{"compound": "BaSF(113) surface", "space_group": "No. 129", "method": "r²SCAN", "remark": "perhaps lowered by a distortion", "surface energy per unit area [J m-2]": 0.04}